DFT results

[harmonic transition-state theory on optB88-vdW//rev-vdW-DF2] reaction Ru(CH2CHCHCH2)(PhEt)* → Ru(CH2CHCHCH2)* + PhEt* on Ru(0001) precovered with 7.5 CO per nm², 1.59 nm² cell, PhEt: ethylbenzene (remark: the same calculation in rev-vdW-DF2 missed its lab check on clean surfaces' barriers; may be too fast, as any rise to the separated fragments isn't counted): log10 of the probability of reaction per impinging gas molecule at 300 °C, provided the layer does not block it = 0.0
[DFT-HSE06] amorphous Al2O3 film on amorphous In3GaZn2O8, O atom (bonded to 1 H at 0.97 Å and 2 In at 2.10 to 2.15 Å; bonded to the added H; 1.1 Å into the amorphous In3GaZn2O8 from the interface) at an O vacancy with added 2 H (charge +4; 2.3 Å into the amorphous In3GaZn2O8 from the interface) in a stack (remark: one small model of the interface; includes a wider rearrangement of the stack; an unsure alignment; the passivant doesn't stay bonded at the defect; the defect has rebonded away from its first site): ground-state intrinsic atomic orbital (IAO) charge on the oxygen atom = -0.72 e